DFT results

[r²SCAN+rVV10] GaF3(01-12) at its sixfold site, ligand transfer F* + SiHCl(CH3)2 → Cl* + SiHF(CH3)2, which hands Cl to a top Ga atom (originally bonded to 6 F), 2.01 nm² cell (remark: this method missed its lab check on barriers; a lower path may exist; a more strongly bound state lies off this path): overall barrier height with desorption, max(Ej − Ei) for state j after state i = 1.35 eV
[rev-vdW-DF2] inward diffusion of N at the Cu(110) surface, 1.8 N atoms/nm², from its most stable site on the surface to that up to 2.15 Å deep (remark: this method missed its lab check): overall energy barrier without zero-point correction = 0.64 eV, barrier zero-point correction ΔZPE = -0.01 eV, frequency factor at 300 °C = 6.5e+12 s⁻¹
[HSE06-D3(BJ)//r²SCAN+rVV10] Si(100)-(2×1):H, one H per surface dimer atom, reaction Si-H* + Sb(NMe2)3 → Si-Sb(NMe2)2* + HNMe2 (ligand exchange on a hydrogen-ended surface), in-plane supercell area 1.18 nm² (remark: not checked against measurements; includes a rearrangement after desorption): overall kinetic barrier for reaction and desorption (largest cumulative climb between any state and a later one) = 0.54 eV
[ωB97M-V//r²SCAN+rVV10] a-AlOF, ligand transfer F* + SiHCl(CH3)2 → H* + SiFCl(CH3)2, which hands H to a top Al atom (originally bonded to 4 F and 2 O), 1.39 nm² slab cell (remark: r2SCAN+rVV10 missed its lab check on barriers; a lower path may exist; includes a rearrangement after desorption; one site of one small amorphous model; the barrier may be largely the molecule's release from another site; the starting site has a lower form): overall barrier height with desorption, max(Ej − Ei) for state j after state i = 1.86 eV
[RPBE//r²SCAN+rVV10] hydrogen-terminated (100) surface of Si₀.₅Ge₀.₅ (2×1 reconstruction, one H per dimer atom), reaction Si-H* + Sn(NMe2)4 → Si-Sn(NMe2)3* + HNMe2 (ligand exchange on a hydrogen-ended surface), in-plane supercell area 1.22 nm² (remark: not checked against measurements; includes a rearrangement after desorption; one random arrangement of the alloy; the saddle may be that of another motion): overall kinetic barrier for reaction and desorption (largest cumulative climb between any state and a later one) = 1.02 eV
[r²SCAN+rVV10] β-Si3N4(0001) with 6.0 NH2 and 6.0 NH per nm², reaction Hf-N-H* + TaCl5 → Hf-N-TaCl4* + HCl (next cycle's ligand exchange; following N-H* + HfCl4 → N-HfCl3* + HCl and then N-HfCl3* + NH3 → N-HfCl2(NH2)* + HCl and then N-HfCl2(NH2)* + NH3 → N-HfCl(NH2)2* + HCl and then N-HfCl(NH2)2* + NH3 → N-Hf(NH2)3* + HCl; the grafted Hf is bonded to one N and two NH2 of the surface), 1.50 nm² cell (remark: this method missed its lab check on barriers; a higher saddle may lie on the way; other bonds change too; the path ends above the lowest product, and the step's own rise may be far lower): overall kinetic barrier for reaction and desorption (largest cumulative climb between any state and a later one) = 1.80 eV
[rev-vdW-DF2//r²SCAN+rVV10] clean Al(111), reaction Cl* + AlMe2* → AlMe2Cl (ligand's removal by a reducing agent's fragment; following AlMe2Cl → AlMe2* + Cl*; the grafted Al is bonded to two Al of the surface), in-plane supercell area 1.10 nm² (remark: not checked against measurements; no saddle was found): overall kinetic barrier for reaction and desorption (largest cumulative climb between any state and a later one) = 0.90 eV
[rev-vdW-DF2] inward transport of atomic sulfur at the TaSi₂ (10-12) facet terminated by silicon, S coverage 1.0 atoms/nm², from the most stable surface site to the most stable subsurface site up to 2.15 Å deep (remark: not checked against measurements; a lower route may have been missed): overall energy barrier without zero-point correction = 5.87 eV, barrier zero-point correction ΔZPE = -0.01 eV, frequency factor at 300 °C = 4e+12 s⁻¹
[HSE06-D3(BJ)//r²SCAN+rVV10] α-AlF3(01-12) with one added AlF3 unit, ligand transfer F* + NbCl5 → Cl* + NbFCl4, which hands Cl to the added Al atom (originally bonded to 5 F), 1.92 nm² cell (remark: r2SCAN+rVV10 missed its lab check on barriers; a higher saddle may lie on the way; a lower path may exist; a more strongly bound state lies off this path; the barrier may be largely the molecule's release from another site): overall barrier height with desorption, max(Ej − Ei) for state j after state i = 1.83 eV
[rev-vdW-DF2//r²SCAN+rVV10] Pd(111) with 1.0×10¹⁴ Cl/cm² on its terrace, etch step *Pd + *Cl → PdCl(g) (the Pd is an adatom, and takes Cl from the terrace), 1.05 nm² slab cell (remark: not checked against measurements; its electronic state is in doubt; the open-shell product is less sure; the saddle may be that of another motion): overall barrier height with desorption, max(Ej − Ei) for state j after state i = 3.07 eV
[BEEF-vdW on rescaled rev-vdW-DF2 geometries] out-diffusion of S toward the Al-terminated γ-TiAl(110) surface, indices of the four-atom cell, 1.5 S atoms/nm², from its most stable site 2.15 to 5 Å deep to that up to 2.15 Å deep (remark: not checked against measurements; metastable, as a structure with a displaced host atom lies lower): overall energy barrier without zero-point correction = 1.68 eV
[HSE06-D3(BJ)//r²SCAN+rVV10] amorphous HfO2 with 6.7 F per nm², ligand transfer F* + SiCl(CH3)3 → Cl* + SiF(CH3)3, which hands Cl to a top Hf atom (originally bonded to 5 F and 1 O), 1.19 nm² cell (remark: r2SCAN+rVV10 missed its lab check on barriers; a more strongly bound state lies off this path; one patch of a glass that a learned potential made; the barrier may be largely the molecule's release from another site; the surface is metastable, as it has a lower form): overall barrier height with desorption, max(Ej − Ei) for state j after state i = 1.12 eV
[HSE06-D3(BJ)//r²SCAN+rVV10] fluorinated wurtzite ZnO(10-10), with 11.9 F per nm², ligand transfer F* + Ga(NMe2)3 → NMe2* + GaF(NMe2)2, which hands NMe2 to a top Zn atom (originally bonded to 4 F and 1 O), 1.34 nm² cell (remark: r2SCAN+rVV10 missed its lab check on barriers; a higher saddle may lie on the way; a more strongly bound state lies off this path; the path was followed in a higher electronic state; the surface is metastable, as it has a lower form): overall barrier height with desorption, max(Ej − Ei) for state j after state i = 1.75 eV
[BEEF-vdW on rescaled rev-vdW-DF2 geometries] O out-diffusion at the Al/Co-terminated CoAl(110) surface, O adlayer at 4.4 at./nm² (3 at./cell), only the most weakly held atom starting below the surface, from its energetically preferred site within a depth of 2.15 Å to its preferred surface site (remark: not checked against measurements; a lower route may have been missed; the saddle leads to a state with another adatom moved): overall energy barrier without zero-point correction = 0.55 eV
[r²SCAN+rVV10 on rescaled rev-vdW-DF2 geometries] F out-diffusion at Si-terminated ZrSi₂(021), cell axes with c < a < b, adsorbed F at 9.8 nm⁻² (6/cell), least-bound atom only, rest left on the surface, outward from its best site 2.58–5.16 Å into the slab to its best site in the top 2.58 Å (remark: not checked against measurements; a lower minimum on the inner side makes the barrier from there higher; the saddle leads to a state with another adatom moved): overall energy barrier without zero-point correction = 0.73 eV
[HSE06-D3(BJ)//r²SCAN+rVV10] α-cristobalite SiO₂(101) with a single-silanol density of 4.9 × 10^14 cm⁻², etch step (*O)3Si(OH) + HF(g) + NH3(g) → (*O)2SiF(OH) + *OH + NH3(g) (HF breaking the Si-O back bond, with NH3 as the proton's relay), 1.63 nm² slab cell (remark: r2SCAN+rVV10 missed its lab check on barriers; a barrierless path may exist; a better way to the gas may need less; a higher saddle may lie on the way; other bonds change too; the saddle covers only a later part of the step): overall barrier height with desorption, max(Ej − Ei) for state j after state i = 1.82 eV
[r²SCAN+rVV10 on rescaled rev-vdW-DF2 geometries] O penetration into stepped Rh(211), O overlayer of areal density 5.6 nm⁻² (4 atoms per cell), most weakly held atom penetrating from its optimal site no more than 2.15 Å beneath the surface to its optimal site 2.15 to 4.3 Å beneath it, remainder left adsorbed (remark: not checked against measurements; the slab may have a lower magnetic state): overall energy barrier without zero-point correction = 1.99 eV
[rev-vdW-DF2//r²SCAN+rVV10] RuAl(110) with 4.0 F per nm² on its terrace, etch step *RuF2 + *F → RuF3(g) (the Ru is an adatom, and takes F from the terrace), 1.00 nm² cell (remark: not checked against measurements; a higher saddle may lie on the way; a structure isn't fully relaxed; its electronic state is in doubt; r2SCAN+rVV10's magnetism here may be an artefact; the open-shell product is less sure): overall barrier height with desorption, max(Ej − Ei) for state j after state i = 5.34 eV
[rev-vdW-DF2//r²SCAN+rVV10] hydroxyl-terminated β-Ga₂O₃(010), 5.8 terminal OH and 5.8 bridging OH per nm², reaction O-GaEt2* + OH → O-GaEt(OH)* + Et (ligand's substitution by a radical; following O-H* + GaEt3 → O-GaEt2* + C2H6; the grafted Ga is bonded to one O and one OH of the surface), in-plane supercell area 1.37 nm² (remark: not checked against measurements; no saddle was found; the path ends above the lowest product, and the step's own rise may be far lower): overall kinetic barrier for reaction and desorption (largest cumulative climb between any state and a later one) = 0.34 eV
[BEEF-vdW on rescaled rev-vdW-DF2 geometries] O out-diffusion at the Ru(10-10) surface, most weakly bound atom of a 14.4 atoms/nm² O adlayer (10 per cell), the rest remaining adsorbed, from its most stable site at a depth of 2.15–4.3 Å to its most stable subsurface site within 2.15 Å of the surface (remark: not checked against measurements): overall energy barrier without zero-point correction = 1.22 eV
[ωB97M-V//r²SCAN+rVV10] (01-12) InF₃ surface, ligand transfer F* + GaCl3 → Cl* + GaFCl2, which hands Cl to a top In atom (originally bonded to 6 F), 1.17 nm² slab cell (remark: r2SCAN+rVV10 missed its lab check on barriers; a higher saddle may lie on the way; a more strongly bound state lies off this path): overall barrier height with desorption, max(Ej − Ei) for state j after state i = 1.75 eV
[HSE06-D3(BJ)//r²SCAN+rVV10] (100) HfF₄ surface, ligand transfer F* + BCl3 → Cl* + BFCl2, which hands Cl to a top Hf atom (originally bonded to 6 F), 1.52 nm² slab cell (remark: r2SCAN+rVV10 missed its lab check on barriers; a more strongly bound state lies off this path): overall barrier height with desorption, max(Ej − Ei) for state j after state i = 0.27 eV
[BEEF-vdW on rescaled rev-vdW-DF2 geometries] inward transport of atomic nitrogen at the NiAl (100) facet terminated by aluminum, 1.5 N atoms/nm², from the lowest-energy site within 2.15 Å below the surface to the lowest-energy site at a depth of 2.15–4.3 Å (remark: not checked against measurements; run without spin, though it may be magnetic): overall energy barrier without zero-point correction = 0.98 eV
[rev-vdW-DF2//r²SCAN+rVV10] fluorinated α-Al2O3(0001), with 10.2 F per nm², ligand transfer F* + HCl → Cl* + HF, which hands Cl to a top Al atom (originally bonded to 2 O and 2 F), 1.37 nm² cell (remark: r2SCAN+rVV10 missed its lab check on barriers; a more strongly bound state lies off this path; no saddle was found; the starting site has a lower form): overall barrier height with desorption, max(Ej − Ei) for state j after state i = 0.54 eV